Computed values

When C on O's site next to Ge on Zr's site in monoclinic ZrO2 [P21/c] (charge -1, spin 1/2, on the O site with 4 Zr at a mean 2.21 Å, about C1 symmetry, nucleus: Zr with 6 O at 2.02 to 2.34 Å and 1 C at 2.32 Å, 2.32 Å from the atom with the most spin) is calculated with DD-PBE0 on HSE06 geometries (remark: this charge is never the stable one; the isotropic part is numerically unsure by about 3 MHz; the isotropic part lacks core polarization), the a_iso(⁹¹Zr) is -14.2 MHz.
When a defect pair of a C substitutional on O and a Mg substitutional on Hf in HZO [Pc, No. 7] (polar orthorhombic phase, Hf and Zr in alternate (001) planes, charge -1, spin 1/2, on the O site with 2 Hf and 1 Zr at a mean 2.11 Å, about C1 symmetry, nucleus: Zr with 7 O at 2.02 to 2.28 Å and 1 C at 2.54 Å, 2.54 Å from the atom with the most spin) is calculated with DD-PBE0 on HSE06 geometries (remark: the isotropic part is numerically unsure by about 3 MHz; the isotropic part lacks core polarization), the a_iso(⁹¹Zr) is 8.86 MHz.